Simulation summary

Calculations on a neutral Nb vacancy (site 4 of 4) in Nb6BC3 [C2] (30-atom cell) with r2SCAN yield a density of states within about 0.4 eV of the Fermi level of 0.377 states/eV per atom.
With PBEsol, we obtain for Pd [Fm-3m] (remark: doubtful) a density of states within about 0.4 eV of the Fermi level of 1.613 states/eV per atom.
Calculations on iodine incorporated on the selenium sublattice (I_Se) in ordered Ta₀.₇₅Nb₀.₂₅S₁.₇₅Se₀.₂₅ [P3m1] (1 of 4 replaced) with PBE+D3(BJ) (remark: doubtful) yield a density of states within about 0.4 eV of the Fermi level of 0.603 states/eV per atom.
Calculations on a neutral missing aluminum atom (V_Al) in CsCl-type AlRu (supercell size: 32 atoms) with r2SCAN yield a density of states within about 0.4 eV of the Fermi level of 0.787 states/eV per atom.
With PBEsol, we obtain for a neutral N vacancy (site 3 of 3) in Ti3HfCN3 [R3m] (under +4.5% of biaxial strain in the (0001) plane, 32-atom cell) a density of states within about 0.4 eV of the Fermi level of 0.372 states/eV per atom.
With PBE, we obtain for indium incorporated on the molybdenum sublattice (In_Mo) (site 2 of 2) in CrMo₃N₄ [P6̄m2] (1 of 12 replaced) (remark: doubtful) a density of states within about 0.4 eV of the Fermi level of 0.508 states/eV per atom.
Measurements on Fe0.5Ni0.5 (alloy, Fm-3m) find an ordered moment of 2.6 μB (for Fe, neutron diffraction and magnetometry). Calculations on tetrataenite (NiFe) with PBE yield a density of states within about 0.4 eV of the Fermi level of 0.766 states/eV per atom, a spin polarisation near the Fermi level of -43.51 %, a largest spin moment on one atom of 2.653 μB, a Drude plasma energy (mean over directions) of 6.350 eV, a Drude plasma energy (in the basal plane) of 6.425 eV and a Drude plasma energy (along c) of 6.197 eV.
Calculations on AuAg₂InO₂ [P2₁/m] with PW91 yield a density of states within about 0.4 eV of the Fermi level of 0.144 states/eV per atom.
With LDA, we obtain for VTa₅N₆ [P6̄] a density of states within about 0.4 eV of the Fermi level of 0.183 states/eV per atom.
With PBEsol, we obtain for Ta₃Zr₂C₅ [C2/m] a density of states within about 0.4 eV of the Fermi level of 0.285 states/eV per atom.
Calculations on ScMg₂ [P6₃/mmc] with PBEsol yield a density of states within about 0.4 eV of the Fermi level of 1.053 states/eV per atom.
Calculations on a neutral missing boron atom (V_B) (site 1 of 2) in MoZr₂HfB₈ [Pmmm] (supercell size: 24 atoms) with RPBE yield a density of states within about 0.4 eV of the Fermi level of 0.189 states/eV per atom.
With r2SCAN, we obtain for ReMo₃S₇Te [P3m1] a density of states within about 0.4 eV of the Fermi level of 0.174 states/eV per atom.
Calculations on oxygen incorporated on the nitrogen sublattice (O_N) in B₂NAs [C2/m] (with 12.5% oxygen and +3% equibiaxial strain parallel to (010) in the ordered crystal's frame) with GFN1-xTB (tight binding) yield a density of states within about 0.4 eV of the Fermi level of 0.139 states/eV per atom.
Calculations on beta-Ag2Te [P21/c] with PBEsol yield a density of states within about 0.4 eV of the Fermi level of 0.139 states/eV per atom.
With RPBE, we obtain for Ca substituting for Sc in Y3ScCu4 [Im-3m] (1 in 4) a density of states within about 0.4 eV of the Fermi level of 0.748 states/eV per atom.